Calculated properties

Within DFT-PBEsol, tetragonal Lu2ScInN (P4/mmm, #123) (at the lattice parameters of Y2ScInN) is found to have a bulk modulus of 82 GPa.
Within TASK, Rb3CoH6 (Fm-3m) (+2.4% biaxial strain in the (111) plane, other dimensions held) is found to have a conduction-band effective mass of 0.85 m_0.